r2SCAN gives Pt3MgCa2 (R-3m) an absorption cross section per particle volume (C_abs/V) for a small sphere immersed in water, 400 to 700 nm of 20 μm²/μm³ and an absorption cross section per particle volume (C_abs/V) for a small sphere immersed in water, 700 to 1350 nm of 6.0 μm²/μm³.

r2SCAN predicts that InNi2Er2 (Cmmm) has an absorption cross section per particle volume (C_abs/V) for a small sphere immersed in water, 400 to 700 nm of 19 μm²/μm³ and an absorption cross section per particle volume (C_abs/V) for a small sphere immersed in water, 700 to 1350 nm of 5.9 μm²/μm³.

r2SCAN predicts that Zn2AgPt (Pmmm) has an absorption cross section per particle volume (C_abs/V) for a small sphere immersed in water, 400 to 700 nm of 27 μm²/μm³ and an absorption cross section per particle volume (C_abs/V) for a small sphere immersed in water, 700 to 1350 nm of 3.3 μm²/μm³.

r2SCAN predicts that IrRh (I41/amd) has an absorption cross section per particle volume (C_abs/V) for a small sphere immersed in water, 400 to 700 nm of 6.4 μm²/μm³ and an absorption cross section per particle volume (C_abs/V) for a small sphere immersed in water, 700 to 1350 nm of 1.6 μm²/μm³.

r2SCAN predicts that RhBa4O6 (I4/mmm) has an absorption cross section per particle volume (C_abs/V) for a small sphere immersed in water, 400 to 700 nm of 7.5 μm²/μm³ and an absorption cross section per particle volume (C_abs/V) for a small sphere immersed in water, 700 to 1350 nm of 4.3 μm²/μm³.

r2SCAN predicts that Au3Zr2 (I4/mmm) has an absorption cross section per particle volume (C_abs/V) for a small sphere immersed in water, 400 to 700 nm of 14 μm²/μm³ and an absorption cross section per particle volume (C_abs/V) for a small sphere immersed in water, 700 to 1350 nm of 5.8 μm²/μm³.

r2SCAN gives Ag3Pd2Y2 (C2/m) an absorption cross section per particle volume (C_abs/V) for a small sphere immersed in water, 400 to 700 nm of 21 μm²/μm³ and an absorption cross section per particle volume (C_abs/V) for a small sphere immersed in water, 700 to 1350 nm of 6.4 μm²/μm³.

r2SCAN gives skutterudite Pt4SrGe12 an absorption cross section per particle volume (C_abs/V) for a small sphere immersed in water, 400 to 700 nm of 15 μm²/μm³ and an absorption cross section per particle volume (C_abs/V) for a small sphere immersed in water, 700 to 1350 nm of 5.3 μm²/μm³.

r²SCAN+rVV10 gives Bi4Au2Ba (P42/mnm) an absorption cross section per particle volume (C_abs/V) for a small sphere immersed in water, 400 to 700 nm of 12 μm²/μm³ and an absorption cross section per particle volume (C_abs/V) for a small sphere immersed in water, 700 to 1350 nm of 3.9 μm²/μm³.

r2SCAN gives GaZn2Pt3 (Cmmm) an absorption cross section per particle volume (C_abs/V) for a small sphere immersed in water, 400 to 700 nm of 20 μm²/μm³ and an absorption cross section per particle volume (C_abs/V) for a small sphere immersed in water, 700 to 1350 nm of 6.0 μm²/μm³.

r2SCAN gives Sn3Pd2Ca2 (C2/m) an absorption cross section per particle volume (C_abs/V) for a small sphere immersed in water, 400 to 700 nm of 21 μm²/μm³ and an absorption cross section per particle volume (C_abs/V) for a small sphere immersed in water, 700 to 1350 nm of 6.5 μm²/μm³.

r2SCAN gives Pt2RuLa5 (C2/m) an absorption cross section per particle volume (C_abs/V) for a small sphere immersed in water, 400 to 700 nm of 20 μm²/μm³ and an absorption cross section per particle volume (C_abs/V) for a small sphere immersed in water, 700 to 1350 nm of 5.7 μm²/μm³.

r²SCAN+rVV10 predicts that Lu6MoSb2 (P-62m) has an absorption cross section per particle volume (C_abs/V) for a small sphere immersed in water, 400 to 700 nm of 16 μm²/μm³ and an absorption cross section per particle volume (C_abs/V) for a small sphere immersed in water, 700 to 1350 nm of 4.9 μm²/μm³.

r2SCAN gives Al8PtSc2 (P4/mmm) an absorption cross section per particle volume (C_abs/V) for a small sphere immersed in water, 400 to 700 nm of 11 μm²/μm³ and an absorption cross section per particle volume (C_abs/V) for a small sphere immersed in water, 700 to 1350 nm of 5.1 μm²/μm³.

r2SCAN predicts that Pt2RuV (P4/mmm) has an absorption cross section per particle volume (C_abs/V) for a small sphere immersed in water, 400 to 700 nm of 6.9 μm²/μm³ and an absorption cross section per particle volume (C_abs/V) for a small sphere immersed in water, 700 to 1350 nm of 2.9 μm²/μm³.

r2SCAN predicts that Cu4La3Ge4 (Immm) has an absorption cross section per particle volume (C_abs/V) for a small sphere immersed in water, 400 to 700 nm of 15 μm²/μm³ and an absorption cross section per particle volume (C_abs/V) for a small sphere immersed in water, 700 to 1350 nm of 6.9 μm²/μm³.

r2SCAN predicts that Ga2YCa (Amm2) has an absorption cross section per particle volume (C_abs/V) for a small sphere immersed in water, 400 to 700 nm of 21 μm²/μm³ and an absorption cross section per particle volume (C_abs/V) for a small sphere immersed in water, 700 to 1350 nm of 6.7 μm²/μm³.

r2SCAN predicts that AgMg4La (P-62m) has an absorption cross section per particle volume (C_abs/V) for a small sphere immersed in water, 400 to 700 nm of 23 μm²/μm³ and an absorption cross section per particle volume (C_abs/V) for a small sphere immersed in water, 700 to 1350 nm of 4.6 μm²/μm³.

r2SCAN predicts that MgHfPt4Si2 (Amm2) has an absorption cross section per particle volume (C_abs/V) for a small sphere immersed in water, 400 to 700 nm of 12 μm²/μm³ and an absorption cross section per particle volume (C_abs/V) for a small sphere immersed in water, 700 to 1350 nm of 4.6 μm²/μm³.

r2SCAN predicts that Sn4RhNiCa2 (Amm2) has an absorption cross section per particle volume (C_abs/V) for a small sphere immersed in water, 400 to 700 nm of 16 μm²/μm³ and an absorption cross section per particle volume (C_abs/V) for a small sphere immersed in water, 700 to 1350 nm of 7.3 μm²/μm³.

r2SCAN predicts that Al6Ga12In (R-3m) has an absorption cross section per particle volume (C_abs/V) for a small sphere immersed in water, 400 to 700 nm of 4.5 μm²/μm³ and an absorption cross section per particle volume (C_abs/V) for a small sphere immersed in water, 700 to 1350 nm of 1.0 μm²/μm³.

r2SCAN predicts that AmLiSe2 (R-3m) has an absorption cross section per particle volume (C_abs/V) for a small sphere immersed in water, 400 to 700 nm of 10 μm²/μm³ and an absorption cross section per particle volume (C_abs/V) for a small sphere immersed in water, 700 to 1350 nm of 7.3 μm²/μm³.

r2SCAN predicts that Ti5GaAs2 (I4/mcm) has an absorption cross section per particle volume (C_abs/V) for a small sphere immersed in water, 400 to 700 nm of 16 μm²/μm³ and an absorption cross section per particle volume (C_abs/V) for a small sphere immersed in water, 700 to 1350 nm of 5.5 μm²/μm³.

r2SCAN predicts that GaAu3Y2 (Pmm2) has an absorption cross section per particle volume (C_abs/V) for a small sphere immersed in water, 400 to 700 nm of 26 μm²/μm³ and an absorption cross section per particle volume (C_abs/V) for a small sphere immersed in water, 700 to 1350 nm of 6.0 μm²/μm³.